| crystal | case | theory | remark | result |
|---|---|---|---|---|
| near-interface O vacancy in Al<sub>2</sub>O<sub>3</sub>/Al<sub>0.25</sub>Ga<sub>0.75</sub>N(0001) | Al<sub>0.25</sub>Ga<sub>0.75</sub>N(000-1)/a-Al<sub>2</sub>O<sub>3</sub>, N face, interface 2, 2.9 Å into a-Al<sub>2</sub>O<sub>3</sub>, site coordinated by 3 Al | TASK | one site in one model; includes a wider rearrangement of the stack; a lower structure may be missing; the same calculation in HSE06 missed its lab check | effective U for charge state +1 -0.57 eV |
| methylated amorphous SiO2 (a model of SiOCH), with 2.8 Si-CH3 and 1.4 OH per nm² | reaction O-H* + Si(OH)(OtBu)3 → O-Si(OH)(OtBu)2* + tBuOH (Si(OH)(OtBu)3 = tris(tert-butoxy)(hydroxy)silane), 1.45 nm² cell | HSE06-D3(BJ)//r²SCAN+rVV10 | not checked against measurements; one patch of a glass that a learned potential made; the slab may have a lower form | reaction energy from the separated reactants to the adsorbed products -1.22 eV; ΔE<sub>rxn</sub> (separated reactants → separated products) -0.67 eV; overall reaction energy, separated reactants to separated products (annealed surface) -0.87 eV; energy of desorption of the volatile product 0.54 eV |
| Si(001) 2x1 (rest of the surface covered with Cl) | reaction SiCl4(g) → SiCl3* + Cl* (dissociative adsorption) at the two atoms of one dimer (bare Si and bare Si), simulation box cross-sectional area: 2.36 nm2 | r²SCAN+rVV10 | its k-points omit Γ, so the gap may be too wide | ε<sub>HOMO</sub> of the starting slab relative to the vacuum level -6.06 eV; E<sub>LUMO</sub> − E<sub>vac</sub> of the slab before reaction -4.90 eV |
| the gas-phase dissociative ionization e⁻ + AsH2(OiPr) → AsH2⁺ + OiPr + 2 e⁻ | - | ωB97M-V//ωB97X-D3(BJ) | not checked against measurements | thermochemical threshold at 0 K 12.13 eV |
| Ru(CH3C(O)CHC(CH2)O)(acac)2 adsorbed on Ru(10-15) | acac: acetylacetonate | optB88-vdW//rev-vdW-DF2 | the same calculation in rev-vdW-DF2 missed its lab check | E<sub>f</sub> (vs. Ru(s), CH<sub>4</sub>(g), H<sub>2</sub>O(g), H<sub>2</sub>(g)) 10.71 eV |
| slab model of the orthorhombic Pca21 Hf<sub>0.5</sub>Zr<sub>0.5</sub>O<sub>2</sub> (101) surface (free-standing, 8 cation layers) | polar axis c, Hf and Zr in alternate planes, with 1 × (O replaced by N on the positive face and H⁺ added on the negative face) per 37 Å² cell | r²SCAN+rVV10 | not checked against measurements | interlayer spacing between cation layers 7 and 8 (numbered from the positively polarized surface) 1.631 Å |
| the reaction Mo(N(CH3)2)* + O* → Mo(CH3NCH2)* + OH* on Mo(321) | - | rev-vdW-DF2 | this method puts whole depositions too far uphill | reaction energy E<sub>rxn</sub>, non-interacting separate adsorbates 0.04 eV |
| a free-standing (110) film of 4 cation layers cut from rutile (P42/mnm) TiO2 | 2×1 cell, with 2 H2O taken up on each face per 38 Å² cell | r²SCAN+rVV10 | not checked against measurements | surface stress σ<sub>s</sub> parallel to the 5.90 Å side of the cell (+ tensile, − compressive) 1.07 N/m; surface stress σ<sub>s</sub> perpendicular to the 5.90 Å cell vector (negative if compressive) 1.73 N/m; magnitude of the surface shear stress along the 5.90 Å cell edge 0.08 N/m |
| [AuCl<sub>3</sub>(H<sub>2</sub>O)] species in an aqueous medium | square planar, spin multiplicity 1 | B3LYP-D4/C-PCM with 12 explicit outer waters | - | mean bond length ⟨Au–Cl⟩ 2.315 Å; mean gold–oxygen distance for inner-sphere water ligands 2.059 Å; total number of HBs donated to the outer solvating waters 2; count of accepted hydrogen bonds from outer-sphere water 1 |
| face-centered cubic Al | H in an interstitial position, in the lowest-lying minimum on its diffusion path | RPBE | a rival form or path lies close; the same calculation in PBEsol missed its lab check | relaxation volume 4.5 Å^3 |
| Si vacancy on Ni/Si-terminated fluorite NiSi2(331) | ideal surface with the energetically preferred termination | RPBE + transition-state theory with r²SCAN vibrations | the same calculation in r2SCAN missed its lab check on pure metals' adatoms; this ideal face wouldn't be stable in equilibrium | base-10 logarithm of the defect diffusion coefficient (cm²/s) across [-110] at 300 °C -13.4 |
| tetragonal (P42/nmc) phase of Hf<sub>0.5</sub>Zr<sub>0.5</sub>O<sub>2</sub> doped with Bi on 12.5% of cation sites, with 3.12% of the O sites vacant for charge compensation | stress-free, Hf<sub>14</sub>Zr<sub>14</sub>Bi<sub>4</sub>O<sub>62</sub> SQS supercell, one configuration | PBEsol | the same calculation in r2SCAN+rVV10 missed its lab check; the tetragonal cell is distorted, and is tetragonal only on average | average clamped static dielectric constant 39.1; minimum principal value of the static relative permittivity tensor at fixed strain 25.1; intermediate principal value of the clamped static dielectric tensor 39.2; highest principal static k value at fixed strain 53.0 |
| Al<sub>2</sub>O<sub>3</sub>(1-102) (α phase, hydroxylated, terminal OH: 4.1 nm⁻², bridging OH: 4.1 nm⁻²) | C atom (in C3H9Si; bonded to 3 H and Si; one of 3 alike) of the adsorbed product of the step O-H* + SiMe3(NMe2) → O-SiMe3* + HNMe2, adsorbed at an areal density of 0.82/nm² | PBEsol ΔSCF on r²SCAN+rVV10 geometries | its lab check passed, but had no case like this; the product may have lower forms | C 1s XPS peak position on a binding-energy scale zeroed at the adsorbate-free surface's vacuum level and calibrated with one measured line 288.72 eV |
| a shorted capacitor of polar (Pca21) Hf0.5Zr0.5O2 (111) between Rh(111) electrodes | 8 cation planes thick, ordered alloy, fcc Rh strained to fit the film, abrupt single-domain model, polarization counted from cubic fluorite | r²SCAN+rVV10 | not checked against measurements | minimum principal strain of the electrode matched to the film (tensile positive) 0.5 %; first principal strain ε<sub>1</sub> of the electrode lattice-matched to the film (tension positive) 3.2 % |
| gas-phase dissociative electron attachment e⁻ + Mo(NtBu)2(NH2) → Mo(NtBu)(NH2) + NtBu⁻ | - | PBE0-D3(BJ)//ωB97X-D3(BJ) | not checked against measurements | thermochemical threshold at 0 K 4.38 eV |
| 3-monolayer-thick MoSe<sub>2</sub> film stacked AbA/BcB/AbA | stacking listed bottom to top, anions in uppercase, symmetric dual-gate doping, electronic temperature 300 K, fixed atomic positions | rev-vdW-DF2 with spin-orbit coupling | not checked against measurements | layer-resolved hole fraction (layer 1 from the bottom, n<sub>h</sub> = 3×10¹³ cm⁻²) 0.22; layer-resolved hole fraction (layer 2 from the bottom, n<sub>h</sub> = 3×10¹³ cm⁻²) 0.56; layer-resolved hole fraction (layer 3 from the bottom, n<sub>h</sub> = 3×10¹³ cm⁻²) 0.22; layer-resolved hole fraction (layer 1 from the bottom, n<sub>h</sub> = 1×10¹³ cm⁻²) 0.20; layer-resolved hole fraction (layer 2 from the bottom, n<sub>h</sub> = 1×10¹³ cm⁻²) 0.60; layer-resolved hole fraction (layer 3 from the bottom, n<sub>h</sub> = 1×10¹³ cm⁻²) 0.20 |